DFT results

compound & system & functional & remark & energy relative to the polar Pca21 film [meV per formula unit] \\
\hline
monoclinic P21/c ZrO2 co-doped with La (6.25%) and Ta (6.25%) on the cation sublattice & in-plane lattice fixed to the polar phase's (001) plane at +2% biaxial strain, most stable orientation of this phase, one Zr28La2Ta2O64 special quasirandom structure & DFT-r2SCAN & not checked against measurements & -61.8 \\
antipolar orthorhombic Pbca ZrO2 with a gallium cation fraction of 6.25% and a compensating oxygen-vacancy concentration of 1.56% of O sites & in-plane lattice fixed to the polar phase's (001) plane at 0% biaxial strain, most stable orientation of this phase, one Zr30Ga2O63 special quasirandom structure & r2SCAN+rVV10 & not checked against measurements & 5.2 \\
La-doped tetragonal (P42/nmc) ZrO2 with La on 6.25% of cation sites and compensating vacancies on 1.56% of O sites & in-plane lattice fixed to the polar phase's (111) plane at -3% biaxial strain, most stable orientation of this phase, one Zr30La2O63 special quasirandom structure & r2SCAN+rVV10 & this method missed its lab check; the tetragonal cell is distorted, and is tetragonal only on average & -60.6 \\
tetragonal (P42/nmc) HfO2 with Ce on 12.5% of the cation sites & clamped to the polar phase's (111) plane at +2% biaxial strain, in its own lowest orientation, one quasi-random Hf28Ce4O64 cell & DFT-r2SCAN & the same calculation in r2SCAN+rVV10 missed its lab check; the tetragonal cell is distorted, and is tetragonal only on average & 27.3 \\
vacancy-compensated Ba-doped Hf0.5Zr0.5O2 (monoclinic, P21/c) with 3.12% Ba on cation sites and 1.56% vacancies on O sites & in-plane lattice fixed to the polar phase's (111) plane at 0% biaxial strain, most stable orientation of this phase, one Zr16Hf15BaO63 special quasirandom structure & DFT (LDA) & not checked against measurements; the monoclinic phase is strongly distorted & 77.7 \\
monoclinic Hf0.5Zr0.5O2 (P21/c) with uncompensated O vacancies on 1.56% of O sites & in-plane lattice fixed to the polar phase's (111) plane at 0% biaxial strain, most stable orientation of this phase, one Hf16Zr16O63 special quasirandom structure & DFT (LDA) & not checked against measurements; the monoclinic phase is strongly distorted & 63.3 \\
antipolar orthorhombic (Pbca) HfO2 with Gd on 6.25% of the cation sites and compensating vacancies on 1.56% of the O sites & clamped to the polar phase's (111) plane at +1% biaxial strain, in its own lowest orientation, one quasi-random Hf30Gd2O63 cell & DFT-r2SCAN & not checked against measurements & -11.6 \\
antipolar orthorhombic (Pbca) ZrO2 with Be on 3.12% of the cation sites and compensating vacancies on 1.56% of the O sites & clamped to the polar phase's (001) plane at -2% biaxial strain, in its own lowest orientation, one quasi-random Zr31BeO63 cell & DFT-r2SCAN & not checked against measurements & -36.7 \\
antipolar orthorhombic (Pbca) ZrO2 & clamped to the polar phase's (011) plane at +3% biaxial strain, in its own lowest orientation & DFT-PBEsol & not checked against measurements & 7.9 \\
vacancy-compensated Er-doped Hf0.5Zr0.5O2 (monoclinic, P21/c) with 6.25% Er on cation sites and 1.56% vacancies on O sites & in-plane lattice fixed to the polar phase's (111) plane at +2% biaxial strain, most stable orientation of this phase, one Hf15Zr15Er2O63 special quasirandom structure & DFT (LDA) & not checked against measurements & -2.6 \\
polar o-Hf0.5Zr0.5O2 with 12.5% of the cations replaced by Y and 3.12% of the O sites left vacant as compensation & in-plane lattice fixed to the polar phase's (111) plane at +2% biaxial strain, most stable orientation of this phase, one Hf14Zr14Y4O62 special quasirandom structure & r2SCAN+rVV10 & not checked against measurements; the polar phase is strongly distorted; the best-oriented polar phase is strongly distorted & 0.0 \\
tetragonal (P42/nmc) ZrO2 with N on 3.12% of the anion sites and compensating vacancies on 1.56% of the O sites & clamped to the polar phase's (001) plane at +2% biaxial strain, in its own lowest orientation, Zr32O61N2 cell & HSE06 on r2SCAN+rVV10 geometries & the same calculation in r2SCAN+rVV10 missed its lab check; the tetragonal cell is distorted, and is tetragonal only on average & -42.9 \\
ZrO2 (Pca2₁) doped with Ce at 6.25% of the cation sublattice & in-plane lattice fixed to the polar phase's (001) plane at +3% biaxial strain, most stable orientation of this phase, one Zr30Ce2O64 special quasirandom structure & DFT-PBEsol & not checked against measurements & -17.9 \\
HfO2:Sn (6.25 cat%) in the monoclinic P21/c phase & in-plane lattice fixed to the polar phase's (001) plane at -2% biaxial strain, most stable orientation of this phase, one Hf30Sn2O64 special quasirandom structure & DFT-PBEsol & not checked against measurements & -47.5 \\
antipolar orthorhombic (Pbca) HfO2 with Al on 12.5% of the cation sites and compensating vacancies on 3.12% of the O sites & clamped to the polar phase's (001) plane at 0% biaxial strain, in its own lowest orientation, one quasi-random Hf28Al4O62 cell & DFT-r2SCAN & not checked against measurements; a more distorted form of the stress-free polar phase is lower & 19.6 \\
ZrO2 (Pca2₁) doped with Sn at 6.25% of the cation sublattice & in-plane lattice fixed to the polar phase's (111) plane at +2% biaxial strain, most stable orientation of this phase, one Zr30Sn2O64 special quasirandom structure & DFT-PBEsol & not checked against measurements & 0.0 \\
HfO2 in the orthorhombic Pbcn structure with 6.25% Nd on the cation sublattice and 1.56% charge-compensating vacancies on the O sublattice & in-plane lattice fixed to the polar phase's (111) plane at +2% biaxial strain, most stable orientation of this phase, one Hf30Nd2O63 special quasirandom structure & DFT-PBEsol & not checked against measurements & 47.5 \\
tetragonal (P42/nmc) Hf0.5Zr0.5O2 with uncompensated vacancies on 3.12% of the O sites & clamped to the polar phase's (111) plane at +2% biaxial strain, in its own lowest orientation, one quasi-random Hf16Zr16O62 cell & HSE06 on r2SCAN+rVV10 geometries & the same calculation in r2SCAN+rVV10 missed its lab check; the tetragonal cell is distorted, and is tetragonal only on average & 24.3 \\
antipolar orthorhombic (Pbca) HfO2 with Ca on 6.25% of the cation sites and compensating vacancies on 3.12% of the O sites & clamped to the polar phase's (111) plane at 0% biaxial strain, in its own lowest orientation, one quasi-random Hf30Ca2O62 cell & DFT (LDA) & not checked against measurements & -18.4 \\
ZrO2:Ce (12.5 cat%) in the monoclinic P21/c phase & in-plane lattice fixed to the polar phase's (001) plane at 0% biaxial strain, most stable orientation of this phase, one Zr28Ce4O64 special quasirandom structure & DFT-r2SCAN & not checked against measurements & -16.6 \\
antipolar orthorhombic Pbca ZrO2 with an erbium cation fraction of 6.25% and a compensating oxygen-vacancy concentration of 1.56% of O sites & in-plane lattice fixed to the polar phase's (001) plane at -2% biaxial strain, most stable orientation of this phase, one Zr30Er2O63 special quasirandom structure & DFT-r2SCAN & not checked against measurements & -35.0 \\
monoclinic P21/c HfO2 co-doped with Al (6.25%) and Ta (6.25%) on the cation sublattice & in-plane lattice fixed to the polar phase's (001) plane at 0% biaxial strain, most stable orientation of this phase, one Hf28Al2Ta2O64 special quasirandom structure & HSE06 on r2SCAN+rVV10 geometries & not checked against measurements & -47.8 \\
antipolar orthorhombic Pbca ZrO2 with an yttrium cation fraction of 12.5% and a compensating oxygen-vacancy concentration of 3.12% of O sites & in-plane lattice fixed to the polar phase's (001) plane at +2% biaxial strain, most stable orientation of this phase, one Zr28Y4O62 special quasirandom structure & DFT (LDA) & not checked against measurements; a more distorted form of the stress-free polar phase is lower & -30.2 \\
La-doped tetragonal (P42/nmc) Hf0.5Zr0.5O2 with La on 12.5% of cation sites and compensating vacancies on 3.12% of O sites & in-plane lattice fixed to the polar phase's (111) plane at +2% biaxial strain, most stable orientation of this phase, one Hf14Zr14La4O62 special quasirandom structure & DFT (LDA) & the same calculation in r2SCAN+rVV10 missed its lab check; the polar phase is strongly distorted; the tetragonal cell is distorted, and is tetragonal only on average & -46.0 \\